DFT results

When a (010)-oriented surface of Br3 Ca1 K1 (space group Pnma) (terminated by half a plane of KBr over Br, from the bulk band edges) is calculated with HSE, the conduction band minimum below the vacuum level is 1.32 eV.
We ran r2SCAN+rVV10 on a (110)-oriented surface of Nb1 Se4 Tl3 (space group I-43m) (terminated by half a plane of Tl over Se, from the bulk band edges) and found that its conduction band minimum below the vacuum level is 3.17 eV.
We ran r²SCAN on a (100)-oriented surface of Ba2 Mg1 O6 Se1 (space group Fm-3m) (terminated by MgSeO₄ over O, from the bulk band edges) and found that its conduction band minimum below the vacuum level is 5.14 eV.
When the (001) surface of Zn2GeSiP4 (space group I-4) (ending in half a plane of P over ZnSi, from the bulk band edges) is calculated with r²SCAN, the conduction band minimum below the vacuum level is 4.44 eV.
When a (100)-oriented surface of O3 Pb1 Zr1 (space group Amm2) (terminated by PbO over ZrO₂, from the bulk band edges) is calculated with r²SCAN, the conduction band minimum below the vacuum level is 2.47 eV.
We ran r²SCAN on a (111)-oriented surface of Ba7 Ir6 O19 (space group C2/m) (terminated by O over Ba, from the bulk band edges) and found that its conduction band minimum below the vacuum level is 2.88 eV.
We ran HSE on a (001)-oriented surface of ordered GeSe₀.₂₅S₀.₇₅ (space group Pm) (terminated by S over Ge, Ge, S and Se, from the bulk band edges) and found that its conduction band minimum below the vacuum level is 3.98 eV.
When the (100) surface of Zn5TeSe4 (space group I-4m2) (ending in Zn5TeSe4 over Zn5TeSe4, from the bulk band edges) is calculated with r²SCAN, the conduction band minimum below the vacuum level is 4.01 eV.
When the (001) surface of Hf3SnO8 (space group P2) (ending in 2 O over HfSn, from the bulk band edges) is calculated with HSE, the conduction band minimum below the vacuum level is 2.87 eV.
We ran r²SCAN on a (001)-oriented surface of La1 N2 O1 Ta1 (space group Fmmm) (terminated by LaN over TaON, from the bulk band edges) and found that its conduction band minimum below the vacuum level is 1.78 eV.
We ran HSE on a (001)-oriented surface of Ca2 La1 O6 Sb1 (space group P2₁/c) (terminated by O over Ca, from the bulk band edges) and found that its conduction band minimum below the vacuum level is 0.33 eV.
We ran HSE on the (010) surface of SnSiS3 (space group P21/c) (ending in Sn over S and S, from the bulk band edges) and found that its conduction band minimum below the vacuum level is 2.79 eV.
When a (001)-oriented surface of Ba2 Cd1 H6 O16 P4 (space group P2₁/c) (terminated by O (out of BaO) over 2 H, from the bulk band edges) is calculated with HSE, the conduction band minimum below the vacuum level is 2.72 eV.
When the (100) surface of BaCaV2O7 (space group Pnma) (ending in O over Ba, from the bulk band edges) is calculated with HSE, the conduction band minimum below the vacuum level is 2.66 eV.
We ran r2SCAN+rVV10 on the (01-111) surface of tetradymite-type Sb2Te2Se (space group R-3m) (ending in Te over Sb, from the bulk band edges) and found that its conduction band minimum below the vacuum level is 4.36 eV.
We ran r²SCAN on a (0001)-oriented surface of Ag1 Cu1 O4 Y2 (space group P-6m2) (terminated by half a plane of Ag over O, from the bulk band edges) and found that its conduction band minimum below the vacuum level is 1.36 eV.
When a (110)-oriented surface of O5 Sb2 (space group C2/c) (terminated by O over SbO, from the bulk band edges) is calculated with HSE, the conduction band minimum below the vacuum level is 5.82 eV.
We ran HSE on the (001) surface of C4H4BrCsN2O3 (space group P21/c) (ending in H over O, from the bulk band edges) and found that its conduction band minimum below the vacuum level is 1.93 eV.
We ran HSE on a (110)-oriented surface of Ru1 S1 Se1 (space group P2₁3) (terminated by S over Ru₂SeS, from the bulk band edges) and found that its conduction band minimum below the vacuum level is 4.45 eV.
When a (100)-oriented surface of ordered Cd₀.₂Zn₀.₈Se₀.₈S₀.₂ (space group Imm2) (terminated by CdZn₄Se₄S over CdZn₄Se₄S, from the bulk band edges) is calculated with r²SCAN, the conduction band minimum below the vacuum level is 4.24 eV.
When the (011) surface of La11Y5O24 (space group C2) (ending in 3 O over 3 O and O, from the bulk band edges) is calculated with HSE, the conduction band minimum below the vacuum level is 1.39 eV.
We ran HSE on a (101)-oriented surface of Cs2 Cu1 F6 (space group I4/mmm) (terminated by Cs over 3 F, from the bulk band edges) and found that its conduction band minimum below the vacuum level is 6.66 eV.
We ran r²SCAN on the (001) surface of Sc2IrO6 (space group P42/mnm) (ending in Sc over 2 O, from the bulk band edges) and found that its conduction band minimum below the vacuum level is 3.93 eV.
We ran r²SCAN on a (110)-oriented surface of cubic double perovskite Ba₂CaMoO₆ (terminated by 2 O over Ba₂CaMoO₂, from the bulk band edges) and found that its conduction band minimum below the vacuum level is 3.12 eV.
When a (010)-oriented surface of H6 La1 O6 P3 (space group P-1) (terminated by HO over H, from the bulk band edges) is calculated with HSE, the conduction band minimum below the vacuum level is 0.31 eV.
We ran r2SCAN+rVV10 on a (010)-oriented surface of ordered Ga₀.₂Al₀.₈Sb (space group Imm2) (terminated by GaSb over AlSb, from the bulk band edges) and found that its conduction band minimum below the vacuum level is 3.68 eV.
When a (10-1)-oriented surface of Al2 Ca3 O8 Ti1 (space group P2₁) (terminated by CaAl over O, from the bulk band edges) is calculated with r²SCAN, the conduction band minimum below the vacuum level is 1.71 eV.
When the (001) surface of ZnAs2 (space group P21/c) (ending in ZnAs over ZnAs and 2 As, from the bulk band edges) is calculated with r²SCAN, the conduction band minimum below the vacuum level is 4.10 eV.
When a (10-12)-oriented surface of Ag1 F6 Sc1 Zn1 (space group P-31c) (terminated by 2 F over 2 F and ZnSc, from the bulk band edges) is calculated with r²SCAN, the conduction band minimum below the vacuum level is 3.76 eV.
We ran r2SCAN+rVV10 on a (10-1)-oriented surface of Ca6 S1 Se5 (space group C2/m) (terminated by Ca6 S1 Se5 over Ca6 S1 Se5, from the bulk band edges) and found that its conduction band minimum below the vacuum level is 2.48 eV.
When the (10-11) surface of PdHfF6 (space group R-3) (ending in half a plane of Pd over F, from the bulk band edges) is calculated with HSE, the conduction band minimum below the vacuum level is 5.15 eV.
When a (10-1)-oriented surface of Co1 Mg5 O6 (space group C2/m) (terminated by Co1 Mg5 O6 over Co1 Mg5 O6, from the bulk band edges) is calculated with r2SCAN+U, the conduction band minimum below the vacuum level is 1.25 eV.